First-principles data

zincblende gallium(III) arsenide, migration of the potassium interstitial, path: the lowest for long-range travel, charge +1
functional: DFT (r2SCAN)
remark: this method missed its lab check
migration barrier at a hydrostatic volume change of -1.5%: 1.355 eV
migration barrier at a hydrostatic volume change of +1.5%: 1.313 eV
migration barrier at -2% biaxial strain in the (001) plane in the most favourable orientation: 1.290 eV
migration barrier at -1% strain under uniaxial stress along [110] in the most favourable orientation: 1.280 eV
migration barrier at +1% strain under uniaxial stress along [110] in the most favourable orientation: 1.237 eV

cubic boron monoarsenide (F-43m), migration of the titanium interstitial, path: the lowest for long-range travel, charge 0
functional: DFT (r2SCAN)
remark: a doubtful electronic state; not checked against measurements
migration barrier at a hydrostatic volume change of -1.5%: 2.991 eV
migration barrier at a hydrostatic volume change of +1.5%: 2.797 eV
migration barrier at -2% biaxial strain in the (001) plane in the most favourable orientation: 3.022 eV
migration barrier at +2% biaxial strain in the (001) plane in the most favourable orientation: 2.631 eV
migration barrier at -1% strain under uniaxial stress along [110] in the most favourable orientation: 2.828 eV
migration barrier at +1% strain under uniaxial stress along [110] in the most favourable orientation: 2.732 eV